PBE+D3(BJ) predicts that CdHgAsBr [P3m1] (on the lattice of CdHgAsCl) has an average DOS within approximately ±0.2 eV of the Fermi level of 0.122 states/eV per atom.
MS2 gives a 2D slab of Sb2SeTe2 a reciprocal of the direction-averaged inverse hole effective mass of 0.304 m_e.